Task: estimate the HSE06 result for ordered Cd0.25Zn0.75O in #160 (-1.6% biaxial strain in the (11-20) plane).
Answer: lattice parameter along the a axis 3.274 Å, lattice constant c 32.38 Å, density 6.076 g cm⁻³, mean nearest-neighbour (NN) spacing 1.978 Å, distance from cadmium to the closest atom in its first coordination shell 2.125 Å and d_max from Cd to its first coordination shell 2.182 Å

Task: estimate the PBEsol result for Ga2Al5As2Sb5 in #160 (-1.2% uniaxial strain along [0001]).
Answer: strain-induced change in total energy 1.226 meV/atom and stress along the uniaxial loading direction (positive for tension) -1.203 GPa